Li2NbO3 (R-3c) | DFT-r2SCAN | net spin moment 0.2 μ_B/atom
Sr3RuSb3 (P63/mcm, hexagonal) | DFT-r2SCAN | net spin moment 0.0 μ_B/atom
Ba3LaTiV3O12 (R-3m, rhombohedral) | DFT-r2SCAN (remark: the magnetic order is undecided) | net spin moment 0.2 μ_B/atom
FeGeTe3 (P21/m, monoclinic) | r²SCAN+rVV10 | net spin moment 0.0 μ_B/atom
orthorhombic antiperovskite Ba3SiO | r²SCAN+rVV10 | net spin moment 0.0 μ_B/atom
Ti2NbCr3Si3 (Amm2, orthorhombic) | DFT-r2SCAN | net spin moment 0.6 μ_B/atom
YZn2MoO6 (Pca21, orthorhombic) | DFT-r2SCAN (remark: the magnetic order is undecided) | net spin moment 0.0 μ_B/atom
ZrV2O5 (Pmc21) | r²SCAN+U | net spin moment 0.0 μ_B/atom
Fe3SnSi (Pmm2, orthorhombic) | DFT-r2SCAN (remark: the magnetic order is undecided) | net spin moment 1.5 μ_B/atom
ZnCo3MnFe6GeO16 (Cm, monoclinic) | r²SCAN+U | net spin moment 0.8 μ_B/atom
Sr2Fe3RuSi4 (P4/nmm, tetragonal) | DFT-r2SCAN | net spin moment 0.0 μ_B/atom
AgZrO3 (P21) | DFT-r2SCAN | net spin moment 0.0 μ_B/atom
CaIn2TiO6 (R3, rhombohedral) | DFT-r2SCAN | net spin moment 0.0 μ_B/atom
BaTiO (P4/nmm, tetragonal) | DFT-r2SCAN | net spin moment 0.0 μ_B/atom
Cs3MgCo2FeO8 (P-4) | DFT-HSE06 | net spin moment 0.0 μ_B/atom
Ca2CuIn (Pnma) | DFT-r2SCAN | net spin moment 0.0 μ_B/atom